Formula, Space group, Method, Result
Al1 Ga1 Li2 Pt2 Ti2, "P-4m2, No. 115", DFT (r2SCAN), electron density of states mass 1.0 m_e; effective density of conduction states at 300 K 2.5e+19 per cm³; distance to the next conduction band 0.06 eV; hole mass 1.4 m_e; hole density of states mass 5.2 m_e; effective density of valence states at 300 K 3e+20 per cm³
Bi3 La2 Rh4 Sb1, "P-4m2, No. 115", DFT (r2SCAN), states at the Fermi level per eV per atom of its element (Sb 5p) 0.27
I6 Na1 Ti2, "C2, No. 5", r2SCAN+U+rVV10, other spins edge below the valence band top 1.22 eV; other spins edge above the conduction band bottom 0.96 eV
Ba2 In3 Pt4 Sn1, "P-4m2, No. 115", DFT (r2SCAN), states at Fermi level with spin-orbit coupling 0.52 per eV per atom
Al1 B2 O6 Tl1, "R-3, No. 148", DFT (r2SCAN), mean Bader basin volume (Tl) 14.8 Å³; mean Bader basin volume (Al) 3.2 Å³; mean Bader basin volume (B) 1.5 Å³; mean Bader basin volume (O) 12.5 Å³
La3 P5 Sc1, "P63/mcm, No. 193", DFT (r2SCAN), field gradient Vzz (La) 5.94 ×10²¹ V/m²; field gradient's asymmetry (La) 0.78; quadrupole coupling size (La) 29.6 MHz; highest NQR line (La) 5.92 MHz; field gradient Vzz (Sc) -0.14 ×10²¹ V/m²; field gradient's asymmetry (Sc) 0.00
CaYSb, I4/mmm, DFT (r2SCAN), Curie temperature 125 K; mean field temperature 169 K; Curie Weiss temperature 169 K; magnon bandwidth 223 meV
H4 K2 O6 Os1, "I4/mmm, No. 139", r2SCAN+SOC, valence spin splitting 0.00 meV; valence spin splitting coefficient α 0.00 eV Å; conduction spin splitting 0.00 meV; conduction spin splitting coefficient α 0.00 eV Å
Bi1 Sb1 Ti1, "Fmmm, No. 69", DFT (r2SCAN), states at the Fermi level per eV per atom of its element (Ti 3d) 0.52; states at the Fermi level per eV per atom of its element (Bi 6s) 0.008; states at the Fermi level per eV per atom of its element (Bi 6p) 0.13; states at the Fermi level per eV per atom of its element (Sb 5s) 0.005; states at the Fermi level per eV per atom of its element (Sb 5p) 0.18
Ga2 Mg2 S1 Se4, "P-3m1, No. 164", r2SCAN+rVV10, field gradient Vzz (Mg) 0.074 ×10²¹ V/m²; field gradient's asymmetry (Mg) 0.00; quadrupole coupling size (Mg) 0.357 MHz; highest NQR line (Mg) 0.107 MHz; field gradient Vzz (Ga) -6.21 ×10²¹ V/m²; field gradient's asymmetry (Ga) 0.00
MgNi(OH)2Cl2, P3m1, r2SCAN+U+rVV10, "electrons per atom (filled shells, Cl 3p) 5.7; band centre from the valence band top (filled shells, Cl 3p) -2.17 eV"
CaAl2Si2O7(OH)2·H2O, "Pnma, No. 62", DFT (r2SCAN), electron mass (along c) 0.46 m_e; electron mass (along a) 0.47 m_e; electron mass (along b) 0.47 m_e
BaInMoF6, P-3, r2SCAN+U, mean Bader basin volume (Ba) 25.1 Å³; mean Bader basin volume (In) 28.9 Å³; mean Bader basin volume (Mo) 13.6 Å³; mean Bader basin volume (F) 15.3 Å³
Bi3 La8 Sn1 Te4, "R-3m, No. 166", r2SCAN+rVV10, colour CIELAB (L*) 65; colour CIELAB (a*) -1; colour CIELAB (b*) 0.00; colour CIELAB (C*) 2
Cd2 Cl9 Cs3 Pb1, "P-3m1, No. 164", r2SCAN+rVV10, nearest neighbours (Cd–Cl) 2.60 Å; nearest neighbours (Pb–Cl) 2.81 Å; nearest neighbours (Cs–Cl) 3.75 Å
Sb1 Ta1 Zr1, "I4/mmm, No. 139", DFT (r2SCAN), mean Bader basin volume (Zr) 16.4 Å³; mean Bader basin volume (Ta) 18.3 Å³; mean Bader basin volume (Sb) 28.5 Å³